Computed values

With r2SCAN+rVV10, we obtain for B3-type GaN with Sb at 16.7% cation-site occupancy (stress-free, one quasi-random Ga40Sb8N48 cell) a cell volume divided by the number of cation sites of 24.32 Å³.
With DD-PBE0 on HSE06 geometries, we obtain for Ga on Si's site next to S on Si's site in diamond cubic Si in Fd-3m (charge 0, spin 1/2, about C3v symmetry, nucleus: Si with 4 Si at 2.35 to 2.36 Å, 3.86 Å from the atom with the most spin, mean of 3 alike) (remark: probably depends on the cell's size) a site spin magnetisation (Voronoi-cell integration) of 0.008 electrons.
Calculations on Ir on Zn's site in wurtzite ZnO in P63mc (net spin 0 μB at charge +3 and 1 μB at charge +2) with r2SCAN + one-dimensional multiphonon theory with HSE06 coupling (remark: one charge would lose its carrier to a band; from an extrapolated curve; other routes probably dominate; such values missed their lab check badly, and real capture can be far faster) yield a σn(T = 300 K) for direct multiphonon capture of an electron at a defect of charge +3 of 8.8e-16 cm².
With r2SCAN+rVV10, we obtain for one H2O molecule in a-GeO2 (at one cell's bottleneck, centred 2.72 Å from the nearest atom of the undisturbed glass, closest contact H to O 1.99 Å) (remark: not checked against measurements; a learned potential made the glass; what the saddle joins is unconfirmed; one of the path's saddles is unconfirmed, so the barrier may be too low; a lower path may be missing) an Ea for permeation (highest transition state on the easiest route through the glass vs. the free gas) of -0.28 eV, a diffusion activation energy ED (maximum along the most favourable pathway through the glass, measured from the most stable site) of 0.73 eV and a zero-point contribution to the permeation barrier of 0.06 eV.
Calculations on an arsenic dopant on a silicon site next to a boron dopant on a carbon site in 4H-SiC (4H polytype, charge +1, spin 1/2, on the quasi-cubic site of C and the quasi-cubic site of Si, about C1 symmetry, nucleus: Si with 4 C at 1.88 to 1.91 Å, 4.77 Å from the atom with the most spin) with r2SCAN on HSE06 geometries (remark: probably depends on the cell's size; rough, as it's sensitive to the k-mesh; the isotropic part lacks core polarization) yield an A_iso(²⁹Si) of 7.98 MHz and an axial spin-dipolar term b of the ²⁹Si A-tensor (A∥ = a_iso + 2b) of -3.02 MHz.
With ωB97M-V/C-PCM//B3LYP-D4, we obtain for the aqueous-phase oxidation of GeH2(OH)-TeGeH3 (a model cluster for GeTe) with Br2 at the Ge-Te bond (3 further explicit waters, etchant at 1 mol/L, multistep oxidation) (remark: this method missed its lab check; the change with temperature is unreliable) a log10(k_Eyring/s⁻¹) per bond at 80 °C with 1 mol/L etchant of 5.9.
With HISS, we obtain for a hydrogen interstitial in cubic Y2O3 in Ia-3 (net spin 1 μB at charge 0 and 0 μB at charge -1, in a metastable form at charge 0) (remark: one charge is never the lowest (negative U); such values missed their lab check) a FWHM at 0 K of the luminescence from electron capture by a centre of charge 0 of 0.62 eV.
With DFT-r2SCAN, we obtain for As_Se substitutional defect at a 30° Shockley partial with Se core in cubic ZnSe in F-43m (Burgers vector 1/6⟨112⟩, line along ⟨110⟩, glide plane (111), lowest core structure found, one defect per 16.0 Å of line) (remark: not checked against measurements) a bulk defect level (0/-1) above Ev of 0.28 eV.
Calculations on a Ga atom (neighbours O at 1.84, 1.88 and 1.92 Å; H at 1.55 Å; nearest metal In at 3.02 Å; 1.55 Å from the defect) at interstitial H (charge -1; as H on metal; nearest metals Ga at 1.5 Å, In at 2.3 Å, Ga at 3.2 Å, In at 3.3 Å and Ga at 3.3 Å) in indium gallium oxide (amorphous, 1 In per 1 Ga) with HSE06 on r2SCAN geometries (remark: such values missed their lab check; a learned potential made the glass; usually not the lowest form at this charge) yield a ⁷¹Ga C_Q of -30.3 MHz and an EFG tensor asymmetry of 0.59.
Calculations on the aqueous cleavage of the Si-H bond of Si-H at a corner of a ten-atom cage cut from silicon and capped with H, as on a (111) face (a cluster model of silicon) by NH2O⁻ (3 further explicit waters, etchant at 1 mol/L, associative path) with ωB97M-V/SMD//B3LYP-D4 (remark: this method missed its lab check) yield an electronic energy of the post-reaction complex with respect to the separated reactants of -30.4 kJ mol⁻¹.
Calculations on a niobium dopant on a gallium site in beta-Ga2O3 in C2/m (charge +1, spin 1/2, on the Ga site with 6 O at a mean 2.00 Å, about Cs symmetry, nucleus: O with 3 Ga at 1.88 to 2.08 Å and 1 Nb at 2.14 Å, 2.14 Å from the atom with the most spin, mean of 2 alike) with PBEsol on HSE06 geometries yield an a_iso(¹⁷O) of -4.03 MHz, a ¹⁷O anisotropic HFCC A_aniso (A∥ = A_iso + 2A_aniso) of -2.12 MHz, a ¹⁷O nuclear quadrupole coupling e²Qq/h of -2.48 MHz and a site spin magnetisation (Voronoi-cell integration) of 0.033 electrons.
Calculations on a gallium dopant on a magnesium site next to a sodium dopant on a magnesium site in MgO (charge -1, spin 1/2, about C2v symmetry, nucleus: Ga with 6 O at 2.08 to 2.29 Å, part of the defect and with the most spin) with DFT-HSE06 (remark: this charge is never the stable one; the isotropic part lacks core polarization) yield a ⁶⁹Ga isotropic hyperfine coupling of 8075 MHz and a ⁶⁹Ga anisotropic hyperfine parameter b (A∥ = a + 2b) of 5.55 MHz.